DFT results

Compound & Space group & Method & Highest phonon frequency ω$_{max}$ [cm-1] & Highest zone-center longitudinal optical phonon frequency [cm-1] & DOS-weighted average phonon frequency ω$_{av}$ [cm-1] & Debye temperature θ$_{D}$ from the average phonon frequency [K] & Widest phononic band gap [cm-1] & Zero-point energy correction [meV per atom] \\
\hline
Ba2Pt3O8 & R-3m & DFT (r2SCAN) & 654 & 654 & 347 & 666 & 27 & 64.5 \\